Simulation summary

LiSrP<sub>3</sub>O<sub>9</sub> [P-1] by r²SCAN -> mean Li Bader volume 3.4 Å³, mean Sr Bader volume 16.4 Å³, mean P Bader volume 2.9 Å³, mean O Bader volume 16.3 Å³
Ni<sub>5</sub>Ga<sub>2</sub>Ge [I4/mmm] by r²SCAN -> mean Ni Bader volume 11.2 Å³, mean Ga Bader volume 11.5 Å³, mean Ge Bader volume 13.1 Å³
V4GeC2As [P-6m2] by r²SCAN -> mean V Bader volume 8.8 Å³, mean Ge Bader volume 18.8 Å³, mean C Bader volume 11.1 Å³, mean As Bader volume 18.1 Å³
La4RhAu3 [Pmm2] by r²SCAN -> mean La Bader volume 23.4 Å³, mean Rh Bader volume 27.4 Å³, mean Au Bader volume 31.2 Å³
Zr<sub>2</sub>NiAl<sub>2</sub> [C2/c] by r²SCAN -> mean Zr Bader volume 16.5 Å³, mean Ni Bader volume 23.1 Å³, mean Al Bader volume 15.7 Å³
TaNbMo [I4mm] by r²SCAN -> mean Ta Bader volume 17.2 Å³, mean Nb Bader volume 16.0 Å³, mean Mo Bader volume 18.1 Å³
Mg<sub>3</sub>HfPt<sub>2</sub> [Pmc2<sub>1</sub>] by r²SCAN -> mean Mg Bader volume 6.3 Å³, mean Hf Bader volume 15.2 Å³, mean Pt Bader volume 38.4 Å³
Ba<sub>3</sub>AgPuS<sub>6</sub> [R-3c] by r2SCAN+rVV10 -> mean Ag Bader volume 21.8 Å³, mean Ba Bader volume 26.6 Å³, mean Pu Bader volume 17.0 Å³, mean S Bader volume 29.6 Å³
V<sub>5</sub>P<sub>3</sub>N [P6<sub>3</sub>/mcm] by r²SCAN -> mean V Bader volume 8.9 Å³, mean P Bader volume 16.4 Å³, mean N Bader volume 8.9 Å³
Yb3Ni7B2 [P63/mmc] by r²SCAN -> mean Yb Bader volume 14.5 Å³, mean Ni Bader volume 13.6 Å³, mean B Bader volume 7.9 Å³
Y<sub>8</sub>GeSb<sub>4</sub>Se<sub>3</sub> [R-3m] by r2SCAN+rVV10 -> mean Y Bader volume 16.5 Å³, mean Ge Bader volume 35.9 Å³, mean Sb Bader volume 40.3 Å³, mean Se Bader volume 33.5 Å³
HoOs2 [P63/mmc] by r²SCAN -> mean Ho Bader volume 14.3 Å³, mean Os Bader volume 19.3 Å³
NdMg2Ag [Fm-3m] by r²SCAN -> mean Nd Bader volume 26.8 Å³, mean Mg Bader volume 11.5 Å³, mean Ag Bader volume 41.1 Å³
PbCeCuSe<sub>4</sub> [P2<sub>1</sub>/m] by r²SCAN -> mean Pb Bader volume 25.4 Å³, mean Ce Bader volume 19.8 Å³, mean Cu Bader volume 13.5 Å³, mean Se Bader volume 28.8 Å³
Cu<sub>2</sub>GeTe<sub>2</sub> [C2/c] by r2SCAN+rVV10 -> mean Cu Bader volume 14.8 Å³, mean Ge Bader volume 19.5 Å³, mean Te Bader volume 34.8 Å³
Au<sub>2</sub>Zn<sub>2</sub>Ga [Pmmn] by r²SCAN -> mean Au Bader volume 22.6 Å³, mean Zn Bader volume 13.9 Å³, mean Ga Bader volume 14.6 Å³